Simulation summary

According to r2SCAN + a Boltzmann size-effect model, hexagonal rhodium monoboride (RhB) (space group P63/mmc, No. 194) (single-crystalline, specularity parameter p = 0, average over crystal orientations) (remark: not checked against measurements; its bulk resistivity comes from a calculation that missed its lab check) has a 295 K resistivity of a square nanowire, 5 nm × 5 nm cross-section of 46.0 μΩ·cm, a 295 K resistivity of a square nanowire, 10 nm × 10 nm cross-section of 26.9 μΩ·cm, a 295 K resistivity of a square nanowire, 20 nm × 20 nm cross-section of 17.2 μΩ·cm and a 295 K resistivity of a square nanowire, 50 nm × 50 nm cross-section of 11.2 μΩ·cm.